Crystal; Symmetry; System; Method; Remark; Result
orthorhombic antimony phosphide; Aem2, #39; two-dimensional crystal, 1L nanosheet; LDA; doubtful; electron affinity 4.26 eV
fcc elemental silver; -; substitutional Fe, 3.7% Fe doping; PBE; -; "density of states within about 0.4 eV of the Fermi level 0.409 states/eV per atom; spin polarisation near the Fermi level -26.96 %; net spin moment of the cell 3.414 μB; largest spin moment on one atom 3.166 μB"
Fe2AsCl; P4mm; sheet, 1 layer; PBEsol; -; "density of states within about 0.2 eV of the Fermi level 0.391 states/eV per atom; spin polarisation near the Fermi level 38.89 %; largest spin moment on one atom 2.267 μB"
monoclinic GaAl3N2P2; Pm, #6; -; PBE; -; "lattice constant a 5.708 Å; lattice constant b 3.493 Å; lattice constant c 6.101 Å"
(100) tetragonal ThPd2Si2 surface; I4/mmm, #139; 4.2 Å slab; LDA; -; work function 4.48 eV
Si2SnGe; P4/mmm; -; PBEsol; -; density of states within about 0.4 eV of the Fermi level 0.557 states/eV per atom
tetragonal KIn2Ga2; I4/mmm, #139; Al-for-Ga substitution, 25% Al doping; PBEsol; -; "lattice constant a 4.638 Å; lattice constant c 11.63 Å; mean distance from the doped site to its 5 nearest neighbours 2.785 Å; change in volume per atom 1.273 %"
monoclinic tungsten sulfoselenide; C2/m, #12; Br-for-S substitution (site 1 of 2), 1 in every 8 substituted; PBE+D3(BJ); -; "lattice constant a 25.82 Å; lattice constant b 3.216 Å; lattice constant c 5.565 Å; mean distance from the doped site to its 3 nearest neighbours 2.621 Å; change in volume per atom 0.696 %"